Calculated properties

Compound	Space group	Case	Functional	Remark	Result
the gas-phase dissociative ionization e⁻ + CH2FCHF2 → CHF2CH2 + F⁺ + 2 e⁻	-	parent molecule: 1,1,2-trifluoroethane	ωB97M-V//ωB97X-D3(BJ)	-	thermochemical threshold energy at 0 K 22.19 eV
the gas-phase oxidative addition Mo(CO)5 + SiH4 → MoH(SiH3)(CO)5	-	-	ωB97M-V//ωB97X-D3(BJ)	-	Eckart tunneling factor at the highest transition state (100 °C) 1; Eckart tunneling factor at the highest transition state (200 °C) 1; Eckart tunneling factor at the highest transition state (300 °C) 1; Eckart tunneling factor at the highest transition state (400 °C) 1
Co 3-atom cluster supported on TiN(111) with a complete F layer occupying the next layer of N sites	-	most stable flat-lying geometry	r2SCAN+rVV10	an idealized termination	shortest Co-Co distance within the cluster 2.24 Å; shortest distance to a surface F atom 2.06 Å; net Bader charge on the cluster 0.86 e; net Hirshfeld spin moment on the cluster 6.0 μB; adhesion energy against the free cluster frozen in this shape (positive if bound) 0.76 eV
wurtzite AlN	P63mc	interstitial C, charge +1, spin 1/2, about Cs symmetry, nucleus: Al with 4 N at 1.85 to 1.91 Å, 1.91 Å from the atom with the most spin	HSE06	the isotropic part lacks core polarization	principal ²⁷Al hyperfine value (smallest in size) -4.49 MHz; principal ²⁷Al hyperfine value (middle in size) -5.79 MHz; principal ²⁷Al hyperfine value (largest in size) -7.23 MHz
adsorbed cyclo-C(CCH)CHCHCHCH on the (110) surface of molybdenum	-	-	r2SCAN+rVV10//rev-vdW-DF2	the same calculation in rev-vdW-DF2 missed its lab check	formation energy (against CH4(g) and H2(g)) 5.88 eV
wurtzite AlN with 33.3% In on the cation sublattice	-	(0001) film, equibiaxial strain -3%, one SQS realization, cell contents Al32In16N48	r2SCAN+rVV10	this method missed its lab check	electromechanical coupling kt² 2.1 %
zinc-blende AlP	F-43m	H on P's site	DD-RSH-CAM	-	transition level above valence band (+2/0) 1.31 eV; transition level below conduction band (+2/0) 1.18 eV; transition level above valence band (0/-1) 2.32 eV; transition level below conduction band (0/-1) 0.17 eV
surface step CHCHCHC(ads) → CHCHCH(ads) + C(ads) on C54-phase TiSi2(111) with Si termination	-	-	r2SCAN+rVV10//rev-vdW-DF2	not checked against measurements; the surface itself rearranges	reaction energy (each species adsorbed separately) -0.15 eV
monoclinic HfO2	P21/c	interstitial C, charge +3, spin 1/2, about C1 symmetry, nucleus: O with 1 C at 1.39 Å and 3 Hf at 2.24 to 2.30 Å, 1.39 Å from the atom with the most spin	HSE06	this charge is never the stable one	net p spin on the atom (in its PAW sphere) 0.050 electrons
OH/H2O-terminated GaN(0001) (3:1, one ligand on every top Ga) after HF adsorption at 7.6 nm⁻²	-	removal of one surface atom as NH3(g), surface unit cell of 1.05 nm²	RPBE//r2SCAN+rVV10	not checked against measurements; a rebuilt layer, which a real surface needn't reach; an upper bound; the polar slab has an unscreened field; the starting surface has a lower form	removal energy (at the easiest site found, with any ligands taken from the surface) -0.45 eV
pristine NiAl (110) facet	-	B atom (bonded to 3 Cl, and to Ni of the surface) of intact adsorbed BCl3, coverage 1.08 × 10¹⁴ cm⁻²	r2SCAN ΔSCF on r2SCAN+rVV10 geometries	its lab check passed, but had no case like this	core-level B 1s binding energy (from the Fermi level, calibrated to one measured line) 191.21 eV
O-precovered Ru(0001) (0.25 ML, hcp sites, 2×2)	-	C atom (bonded to 3 H and C; 2.1 Å above the adsorbate-free surface's top heavy atom) of intact adsorbed acetylacetone (enol), coverage 0.99 × 10¹⁴ cm⁻²	r2SCAN ΔSCF on r2SCAN+rVV10 geometries	not checked against measurements	core-level C 1s binding-energy shift (relative to C bonded to 3 H and C in gaseous Hacac, 1.50 Å from its heavy neighbour, after adding the adsorbate-free surface's work function) -1.00 eV; initial-state part of the C 1s shift (relative to C bonded to 3 H and C in gaseous Hacac, 1.50 Å from its heavy neighbour, after adding the adsorbate-free surface's work function) 1.15 eV; final-state (screening) part of the C 1s shift (relative to C bonded to 3 H and C in gaseous Hacac, 1.50 Å from its heavy neighbour, after adding the adsorbate-free surface's work function) -2.15 eV
single Mn atom on defective monolayer h-BN (divacancy, free-standing)	-	relaxed adsorption geometry	r2SCAN+rVV10	-	Bader charge of Mn 1.18 e; Hirshfeld moment of Mn 4.15 μB; net spin moment 5 μB; shortest Mn-N distance 1.87 Å; shortest Mn-B distance 2.19 Å
amorphous In-Ga-Zn oxide (In:Ga:Zn = 3:1:1)	-	In atom (bonded to 4 O and 1 H; to 5 O without the defect; 1.77 Å from the defect) at an O vacancy holding one H (charge -1; as H on metal; the missing O was bonded to 3 In; nearest metals In at 1.8 Å, In at 1.9 Å, In at 2.1 Å, Ga at 3.5 Å and In at 3.7 Å)	LAK on r2SCAN geometries	such values missed their lab check, which had only other elements; a learned potential made the glass; it may ionize in a larger cell; metals trap two of the electrons, and in HSE06 such forms are almost never as stable as charge +1	quadrupole coupling C_Q of ¹¹⁵In 79 MHz
isolated system of one neutral sulfur atom and one neutral cadmium atom	-	lowest state found, impact parameter b = 0, vs. E_cm	scalar-relativistic MP2	not checked against measurements	distance of closest approach (at 1000 eV) 0.562 Å; distance of closest approach (at 3000 eV) 0.3821 Å
gas-phase DEA reaction AlHFCl + e⁻ → AlHF⁻ + Cl	-	-	CCSD(T)//ωB97X-D3(BJ)	not checked against measurements	thermochemical threshold energy at 0 K 3.76 eV
intermediate in the aqueous cleavage of the Si-C bond of Si(OH)3-CH2SiH3 (a cluster model of SiC or SiCO) by water	-	3 further explicit waters, in pure water, associative path; at this point: adduct	B3LYP-D4/C-PCM	-	Si-C distance (bond to the leaving group) 1.894 Å
the gas-phase dissociation AlPhCl → AlCl + Ph	-	-	B2GP-PLYP-D3(BJ)//ωB97X-D3(BJ)	not checked against measurements	bond dissociation energy at 0 K 1.99 eV
acac_ad + NH3_ad → Hacac_ad + NH2_ad on the (0001) surface of Co	-	Hacac: acetylacetone (enol), acac: acetylacetonate	optB88-vdW//rev-vdW-DF2	not checked against measurements	reaction energy (each species adsorbed separately) 0.64 eV
tetragonal WSi2	I4/mmm	off-center substitutional O at the W site	LAK + defect scattering theory	not checked against measurements; only the initial slope, as a whole at.% may add far less	residual resistivity in the dilute limit (averaged over directions) 67.9 μΩ cm per at.%
Si(OH)3-NH2 + H2O reaction in aqueous solution (Si–N cleavage, silicon nitride cluster model)	-	microsolvated by 4 additional waters, in pure water, associative channel	ωB97M-V/SMD//B3LYP-D4	this method missed its lab check; ωB97M-V's Si-N barriers are far below those from measured etch rates	gas-phase electronic part of the Gibbs energy barrier at 25 °C -18.6 kJ/mol; continuum solvation part of the Gibbs energy barrier at 25 °C 8.6 kJ/mol; zero-point part of the Gibbs energy barrier at 25 °C 10.5 kJ/mol; thermal enthalpy part of the Gibbs energy barrier at 25 °C -7.3 kJ/mol; entropic (-TΔS) part of the Gibbs energy barrier at 25 °C 62.4 kJ/mol
gas-phase reaction Ti(NMe2)4 + HF → TiF(NMe2)3 + HNMe2	-	-	PBE0-D3(BJ)	not checked against measurements; the reactants first form a complex; the barrier from the reactants' complex may be much higher	activation enthalpy at 298 K (one step, from separated reactants) -43.6 kJ/mol; activation entropy at 298 K and 1 bar (one step, from separated reactants) -149 J/(mol K)
hydroxylated rutile SnO2(110), with 4.7 terminal OH and 4.7 bridging OH per nm², after adsorbing 4.7 HF per nm²	-	removal of one surface atom as H2O(g), surface unit cell of 1.29 nm²	HSE06//r2SCAN+rVV10	not checked against measurements; an upper bound; sensitive to the slab's thickness	removal energy (at the easiest site found, with any ligands taken from the surface) 0.78 eV
gas-phase oxidative addition Rh(C2H4)(acac) + CH3CH2I → Rh(C2H4)(C2H5)(acac)I	-	acac: acetylacetonate	transition-state theory with Eckart tunneling on r2SCAN-D4//ωB97X-D3(BJ)	the same calculation in ωB97M-V missed its lab check on rates; overstated, as the saddle lies below the reactants; may be far slower at low pressure; backside and radical paths weren't searched	log10 of the rate constant in cm³ molecule⁻¹ s⁻¹ (100 °C, high-pressure limit) -9.7; log10 of the rate constant in cm³ molecule⁻¹ s⁻¹ (200 °C, high-pressure limit) -10.3; log10 of the rate constant in cm³ molecule⁻¹ s⁻¹ (300 °C, high-pressure limit) -11.2; log10 of the rate constant in cm³ molecule⁻¹ s⁻¹ (400 °C, high-pressure limit) -11.8
adsorbed CH3C on the Co/Si-terminated (100) surface of CoSi	-	1.17 nm² surface supercell	RPBE//rev-vdW-DF2	not checked against measurements	mean formation energy per adsorbate (0.9 per nm², against CH4(g) and H2(g)) 2.60 eV; mean formation energy per adsorbate (2.6 per nm², against CH4(g) and H2(g)) 2.54 eV; mean formation energy per adsorbate (4.3 per nm², against CH4(g) and H2(g)) 2.69 eV; mean formation energy per adsorbate (5.1 per nm², against CH4(g) and H2(g)) 2.73 eV; mean formation energy per adsorbate (6.0 per nm², against CH4(g) and H2(g)) 2.90 eV; mean formation energy per adsorbate (6.8 per nm², against CH4(g) and H2(g)) 3.03 eV
HfCp(NMe2)3 adsorbed on fluorinated monoclinic ZrO2(-111), with 18.0 F per nm²	-	coverage 0.75 per nm², intact	HSE06-D3//r2SCAN+rVV10	not checked against measurements; the surface is metastable, as it has a lower form; a bond of the surface opens	adsorption energy (negative if bound) -1.86 eV
amorphous Ga2O3	-	Ga atom (bonded to 4 O; 3.53 Å from the defect) at an O vacancy (charge +2; the missing O was bonded to 3 Ga; nearest metals Ga at 1.7 Å, Ga at 2.0 Å, Ga at 2.0 Å, Ga at 3.0 Å and Ga at 3.5 Å)	r2SCAN	such values missed their lab check; a learned potential made the glass; includes a lasting rearrangement of the glass	quadrupole coupling C_Q of ⁷¹Ga 23.8 MHz; field-gradient asymmetry η 0.85
Ta((CH3)3CN)(N(CH3)2)2 adsorbed on Al-terminated Al3Ta(110)	-	-	rev-vdW-DF2	this method missed its lab check	formation energy (against Ta(s), CH4(g), NH3(g) and H2(g)) 3.90 eV
the reaction C2H6* → 2 CH3* on Co/Si-terminated CoSi2(110)	-	-	RPBE//rev-vdW-DF2	not checked against measurements	reaction energy (each species adsorbed separately) 0.15 eV
BCl3 adsorbed on Cu(111)	-	-	r2SCAN+rVV10//rev-vdW-DF2	the same calculation in rev-vdW-DF2 missed its lab check on binding energies	harmonic free energy of adsorption at 10 Pa (200 °C) 0.37 eV; harmonic free energy of adsorption at 10 Pa (300 °C) 0.61 eV; harmonic free energy of adsorption at 10 Pa (400 °C) 0.84 eV
monoclinic HfZrO4	Pc	Ga_Hf, net spin moment: 1 μB for charge 0, 0 μB for charge -1	HISS	the same atoms are lower as another defect; such barriers missed their lab check, and real ones can be far lower	Marcus capture barrier (electron capture at charge 0) 2.08 eV
amorphous InGaZnO4 of low density (4.75 g/cm³)	-	In atom (neighbours O at 2.07, 2.07, 2.10, 2.13 and 2.30 Å; nearest metal Zn at 2.82 Å; 2.6 Å from the defect) at an O vacancy holding one H (charge 0; as H on metal; the missing O was bonded to 2 In, 1 Ga and 1 Zn; nearest metals Zn at 2.0 Å, Ga at 2.2 Å, In at 2.6 Å, In at 2.9 Å and Ga at 3.2 Å)	HSE06 on r2SCAN geometries	a learned potential made the glass; this form is never the stable one in HSE06	net s spin on the atom (in its PAW sphere) 0.011 electrons; net p spin on the atom (in its PAW sphere) 0.006 electrons; net d spin on the atom (in its PAW sphere) 0.000 electrons